1. reaction Cu(hfac)(cod)* → Cu(hfac)* + cod* on Al-terminated θ-CuAl2(001) precovered with 15.9 Al per nm², 1.83 nm² cell, cod: 1,5-cyclooctadiene, hfac: hexafluoroacetylacetonate: rev-vdW-DF2 (remark: the saddle has no imaginary mode on a rigid slab; the surface itself rearranges) Cu-C distance in the transition state (breaking bond) 2.45 Å, net Bader charge on the adsorbate in the transition state -2.44 e, zero-point correction to the forward barrier -0.01 eV